First-principles data

## LaYCu2Si2 (lanthanum yttrium copper silicide) (P-3m1, #164), (11-20) slab, t_film = 4.1 Å
r²SCAN+D3(BJ)-ATM results
remark: doubtful: the cells may differ in a second way, such as a distortion that only some of them made, so their differences needn't come from the stated change
surface energy per unit area: 1.58 J/m²

## BaScAuTe3 (barium scandium gold telluride) (Cmcm, #63)
HSEsol results
calculated band gap: 0.76 eV

## ordered MgSe0.5Te0.5 (Cm, #8), arsenic substitutional on selenium (As_{Se}) (site 2 of 2), substituted fraction x = 1/12
PET-OMat-S+D3(BJ) (machine-learned potential) results
substitution energy E_sub: 2.18 eV

## Sc-Pt-In compound Sc2Pt2In (P4/mbm, #127), neutral platinum vacancy (V_{Pt}), supercell of 30 atoms
OFR2 results
electronic DOS in a window of about ±0.4 eV centered on the Fermi energy: 0.655 states/eV per atom

## Cu2HgSnTe4 (copper mercury tin telluride) (I-42m, #121), bismuth substitutional on tin (Bi_{Sn}), substituted fraction x = 1/4
r2SCAN results
remark: doubtful: it includes the strain energy of another functional's geometry
substitution energy E_sub: 0.73 eV

## La2RhPdGe4 (lanthanum rhodium palladium germanide) (Pm, #6)
HISS results
electronic DOS in a window of about ±0.4 eV centered on the Fermi energy: 0.353 states/eV per atom

## Ru-Rh-Al compound Ru3RhAl4 (P4/mmm, #123)
rVV10 results
remark: doubtful
electronic DOS in a window of about ±0.4 eV centered on the Fermi energy: 0.612 states/eV per atom

## (110) Rb2IrO2F4 surface (C2/m, #12), t_film = 10.3 Å
HSE06 results
surface energy per unit area: 0.18 J/m²